rev-vdW-DF2 run on Al(C₂H₅)/RuAl(110) with mixed Al/Ru termination finished: shortest bond from adsorbate Al to surface Ru = 2.46 Å, shortest bond from adsorbate Al to surface Al = 2.83 Å, Al-C bond length within the adsorbate = 1.98 Å, C-H bond length within the adsorbate = 1.10 Å, C-C bond length within the adsorbate = 1.54 Å